First-principles data

Within HSE06, rhombohedral BaSrPtZn(11-20) (space group R3m) (film thickness 8.9 Å) is found to have a work function φ of 2.64 eV.
Within r2SCAN, a V_Ta⁰ center (site 2 of 2) in trigonal HfTa2NbN4 (space group P3m1) (32 atoms per supercell) is found to have a mean density of states in a window of roughly ±0.4 eV centred on E_F of 0.264 states/eV per atom.
Hf3NiGe2 (space group Pnma) was studied in PBEsol, where its mean density of states in a window of roughly ±0.4 eV centred on E_F equals 0.587 states/eV per atom.
Within r2SCAN, neutral antisite vanadium on the Al sublattice in tetragonal V3W2Al (space group P4/mmm) (supercell size: 24 atoms, reference: pure elements) is found to have a defect formation enthalpy ΔH_f of 0.70 eV.
Within PET-OMat-S (machine-learned potential), the (100) surface of BaAgGa3 (space group I4mm) (9.0 Å film) is found to have an E_surf of 0.57 J/m^2.
SmPt2Ge2 (space group P4/nmm) was studied in PBEsol, where its average volume per atom equals 18.7 A^3/atom.
tetragonal CaY2InN (space group P4/mmm) was studied in PET-OMAD-S (machine-learned potential), where its second-order elastic constant C44 equals 60.72 GPa and its Poisson's ratio ν_H in the Hill approximation equals 0.202.
monoclinic MgBeSi2As2P2 (space group C2) was studied in r2SCAN, where its m_e* equals 0.38 m₀.
trigonal Ca2Cu4SiGe (space group P-3m1) was studied in HSE06, where its mean density of states in a window of roughly ±0.2 eV centred on E_F equals 0.273 states/eV per atom.
Within r2SCAN, a V_Mo⁰ center in rhombohedral ordered W0.875Mo0.125 (space group R-3m) (32 atoms per supercell) is found to have an avg. 1NN radial relaxation around the defect (+ outward, − inward) of -0.017 Å and a maximum host-atom displacement of 0.029 Å.
D019 Ti3In (space group P63/mmc) was studied in PBEsol+DMFT, where its largest persistent d-electron local moment in the paramagnet equals 0.234 μ_B and its max. instantaneous d moment equals 1.692 μ_B.
hexagonal Mn3N(11-20) (space group P-6m2) (film thickness 6.4 Å) was studied in r2SCAN (remark: doubtful), where its magnetization M equals 1.89 μB per atom.
Within HSE06, tetragonal CaLa2ThN4(100) (space group I4/mmm) (film thickness 12.8 Å) is found to have an E_surf of 0.69 J/m^2.
Within r2SCAN, an As_S center (next to 2 Hg and 2 Zn) in monoclinic MgHg3Zn2S6 (space group Cm) (substituted fraction x = 1/18) is found to have a total magnetic moment per cell of 0.999 μ_B and a max. atomic spin moment m_s of 0.205 μ_B.
A Ca_Lu center in monoclinic LuO2 (space group C2/m) (substituted fraction x = 1/8) was studied in r2SCAN, where its energy of substitution equals 3.74 eV.
trigonal TiMn2O6 (space group P-31m) was studied in PBEsol (remark: not the ground state), where its second-order elastic constant C33 equals 318.0 GPa, its second-order elastic constant C44 equals 159.1 GPa, its max. atomic spin moment m_s equals 2.446 μ_B, its Poisson's ratio ν_H in the Hill approximation equals 0.270, its isotropic aggregate V_P equals 9.155 km/s and its S-wave velocity of the polycrystalline material equals 5.143 km/s.
Within HSE06, tetragonal Rh3Mg2Ga (space group P4/mmm) is found to have a mean density of states in a window of roughly ±0.4 eV centred on E_F of 0.288 states/eV per atom.
The (111) surface of L12 TiAl3 (space group Pm-3m) (6.8 Å film) was studied in r2SCAN, where its mean density of states in a window of roughly ±0.2 eV centred on E_F equals 0.515 states/eV per atom.
Within HSE06, a Co_Ni center in triclinic Ta5Ni4P4 (space group P-1) (substituted fraction x = 1/8) is found to have an energy of substitution of 0.84 eV.
monoclinic Cu2HgGeSSe3 (space group Cm) was studied in LC-ωPBE, where its calculated band-gap energy equals 5.17 eV.
Within HSE06, a Mn_Mg center (next to 12 Mg) in hexagonal Mg14CuBi (space group P-6m2) (substituted fraction x = 1/28) is found to have a mean density of states in a window of roughly ±0.4 eV centred on E_F of 0.370 states/eV per atom, a spin polarization around the Fermi energy of -4.47 %, a total magnetic moment per cell of 3.805 μ_B and a max. atomic spin moment m_s of 4.593 μ_B.
Within r2SCAN, hexagonal BaGa3(10-11) (space group P63/mmc) (film thickness 7.3 Å) is found to have a mean NN distance of 2.814 Å, a slab thickness d between the centres of the outermost atoms of 5.978 Å and a minimum interatomic distance of 2.593 Å.
Within SevenNet-0 (machine-learned potential), cubic CsRb2ScF6 (space group Fm-3m) (remark: doubtful: the cell and its end members may not have kept one structure) is found to have a formation energy referenced to the Fm-3m phases of Cs3ScF6 and Rb3ScF6 of 37.36 meV/atom.
Within HSE06, a B_Si center (next to 2 Ge and 2 Si) in tetragonal ordered Sn0.1Ge0.3Si0.6 (space group I-4m2) (substituted fraction x = 1/30) (remark: doubtful) is found to have an energy of substitution of 1.16 eV.